An O atom (bonded to 1 In, 2 Ga and 1 Zn; 2.73 Å from the defect) at an O vacancy (charge +2; the missing O was bonded to 2 Ga and 1 Zn; nearest metals Ga at 1.9 Å, Ga at 2.0 Å, Zn at 2.7 Å, Zn at 2.8 Å and Zn at 3.2 Å) in amorphous InGaZnO4 (cooled at 3 K/ps) was studied in HSE06 on r2SCAN geometries (remark: such values missed their lab check; a learned potential made the glass), where its nuclear quadrupole coupling constant C_Q of ¹⁷O equals 2.37 MHz.